Calculated properties

Formula  Space group  System  Functional  Result
(100) tetragonal YTaAl surface  P4/nmm  6.1 Å slab  r2SCAN meta-GGA  mean nearest-neighbour distance 2.810 angstrom; slab thickness d between the centres of the outermost atoms 4.183 angstrom; shortest interatomic distance 2.657 angstrom
Cs2PdAuO4  Amm2  (010) surface, 5.2 Å film  r2SCAN meta-GGA  mean nearest-neighbour distance 2.203 angstrom; slab thickness d between the centres of the outermost atoms 3.521 angstrom; shortest interatomic distance 1.978 angstrom
(010) monoclinic NbP₂ surface  C2/m  9.7 Å slab  r2SCAN meta-GGA  mean nearest-neighbour distance 2.405 angstrom; slab thickness d between the centres of the outermost atoms 8.281 angstrom; shortest interatomic distance 2.156 angstrom
(100) tetragonal Pt₂AgGa₂ surface  P4/mbm  3.7 Å slab  r2SCAN meta-GGA  mean nearest-neighbour distance 2.593 angstrom; slab thickness d between the centres of the outermost atoms 2.124 angstrom; shortest interatomic distance 2.562 angstrom
(010) orthorhombic Au₃In₂Bi surface  Cmcm  7.7 Å slab  DFT (PBEsol)  mean nearest-neighbour distance 2.755 angstrom; slab thickness d between the centres of the outermost atoms 6.241 angstrom; shortest interatomic distance 2.693 angstrom
Pb3SnS4  C2/m  (010) surface, 4.1 Å film  r2SCAN meta-GGA  mean nearest-neighbour distance 2.670 angstrom; slab thickness d between the centres of the outermost atoms 2.189 angstrom; shortest interatomic distance 2.603 angstrom
(100) orthorhombic Ga₃NPSb surface  Imm2  3.7 Å slab  r2SCAN meta-GGA  mean nearest-neighbour distance 2.139 angstrom; slab thickness d between the centres of the outermost atoms 4.688 angstrom; shortest interatomic distance 1.844 angstrom
(001) monoclinic CaIrGaAl surface  C2/m  21.3 Å slab  r2SCAN meta-GGA  mean nearest-neighbour distance 2.596 angstrom; slab thickness d between the centres of the outermost atoms 20.45 angstrom; shortest interatomic distance 2.442 angstrom
(110) cubic Mg₂AuAg surface  Fm-3m  13.8 Å slab  r2SCAN meta-GGA  mean nearest-neighbour distance 2.803 angstrom; slab thickness d between the centres of the outermost atoms 11.72 angstrom; shortest interatomic distance 2.726 angstrom
(010) monoclinic ordered Mg₀.₂₅Zn₀.₇₅S₀.₂₅Se₀.₇₅ surface  Cm  8.0 Å slab  HSE06 hybrid DFT  mean nearest-neighbour distance 2.375 angstrom; slab thickness d between the centres of the outermost atoms 6.505 angstrom; shortest interatomic distance 2.258 angstrom
(10-10) hexagonal MnNi₅ surface  P-62m  11.1 Å slab  r2SCAN meta-GGA  mean nearest-neighbour distance 2.437 angstrom; slab thickness d between the centres of the outermost atoms 9.908 angstrom; shortest interatomic distance 2.402 angstrom
(100) monoclinic BaTiO₃ surface  C2/m  12.9 Å slab  HSE06 hybrid DFT  mean nearest-neighbour distance 1.981 angstrom; slab thickness d between the centres of the outermost atoms 10.80 angstrom; shortest interatomic distance 1.758 angstrom
(110) tetragonal TiCu₈ surface  I4/mmm  10.9 Å slab  r2SCAN meta-GGA  mean nearest-neighbour distance 2.527 angstrom; slab thickness d between the centres of the outermost atoms 9.192 angstrom; shortest interatomic distance 2.509 angstrom
(001) orthorhombic Nb₃WMo₂ surface  Imma  6.8 Å slab  r2SCAN meta-GGA  mean nearest-neighbour distance 2.747 angstrom; slab thickness d between the centres of the outermost atoms 4.491 angstrom; shortest interatomic distance 2.728 angstrom
(10-10) hexagonal La₃Rh₂CuIn₃ surface  P-62m  6.5 Å slab  r2SCAN meta-GGA  mean nearest-neighbour distance 2.803 angstrom; slab thickness d between the centres of the outermost atoms 5.283 angstrom; shortest interatomic distance 2.697 angstrom
(10-10) hexagonal Ca₆Pd₂Ge surface  P-62m  20.1 Å slab  r2SCAN meta-GGA  mean nearest-neighbour distance 2.963 angstrom; slab thickness d between the centres of the outermost atoms 19.09 angstrom; shortest interatomic distance 2.699 angstrom
(100) tetragonal Hf₂TiGa₂ surface  P4/mbm  10.4 Å slab  r2SCAN meta-GGA  mean nearest-neighbour distance 2.661 angstrom; slab thickness d between the centres of the outermost atoms 9.011 angstrom; shortest interatomic distance 2.507 angstrom
rhombohedral Ge₂AlTaO₆  R3  nanosheet, layer count 1  r2SCAN+rVV10  mean nearest-neighbour distance 1.926 angstrom; thickness t measured between outermost atomic centres 4.127 angstrom; length of lattice vector a 4.952 angstrom
NiSi  -  thin (001)-oriented layer, t ≈ 8 Å, outermost Ni atoms replaced with Pt  DFT (PBEsol)  mean nearest-neighbour distance 2.287 angstrom; thickness t measured between outermost atomic centres 7.530 angstrom; nearest-neighbour separation between a substitutional atom and the host film 2.387 angstrom
(110) tetragonal La₅AgIn₄ surface  P4/mmm  10.4 Å slab  r2SCAN meta-GGA  mean nearest-neighbour distance 3.294 angstrom; slab thickness d between the centres of the outermost atoms 8.408 angstrom; shortest interatomic distance 3.116 angstrom
(11-20) rhombohedral Co₃Ni surface  R-3m  4.9 Å slab  r2SCAN meta-GGA  mean nearest-neighbour distance 2.365 angstrom; slab thickness d between the centres of the outermost atoms 3.498 angstrom; shortest interatomic distance 2.352 angstrom
(110) orthorhombic AgBi₃O₄Br₂ surface  Amm2  5.9 Å slab  DFT (PBEsol)  mean nearest-neighbour distance 2.287 angstrom; slab thickness d between the centres of the outermost atoms 5.036 angstrom; shortest interatomic distance 2.085 angstrom
(11-20) hexagonal FrLuS₂ surface  P6₃/mmc  6.0 Å slab  HSE06 hybrid DFT  mean nearest-neighbour distance 2.806 angstrom; slab thickness d between the centres of the outermost atoms 5.509 angstrom; shortest interatomic distance 2.536 angstrom
(110) monoclinic Zr₃Ga₇ surface  C2/m  7.7 Å slab  r2SCAN meta-GGA  mean nearest-neighbour distance 2.693 angstrom; slab thickness d between the centres of the outermost atoms 6.769 angstrom; shortest interatomic distance 2.451 angstrom